DFT results

Formula, Space group, System, Functional, Result
rock-salt HfN, Fm-3m, "Cd substituting for Hf, 6.25% Cd", rev-vdW-DF2, electronic density of states near the Fermi level (within about 0.4 eV) 0.277 states/eV per atom
Hf2Ti2Se7Te, Pm, -, r2SCAN meta-GGA, electronic density of states near the Fermi level (within about 0.4 eV) 0.275 states/eV per atom
Ag7Al3(110) slab, Pmm2, 9.4 Å film, r2SCAN meta-GGA, electronic density of states near the Fermi level (within about 0.2 eV) 0.298 states/eV per atom
Mg11YCu, C2/m, "Li substituting for Mg (next to 1 Cu, 9 Mg and 2 Y), 9.09% Li", r2SCAN meta-GGA, length of lattice vector a 5.668 Å; b-axis lattice constant 14.10 Å; unit-cell edge length c 7.624 Å; average of the 12 shortest interatomic distances from the doping site 3.107 Å; lattice volume change on a per-atom basis -1.385 %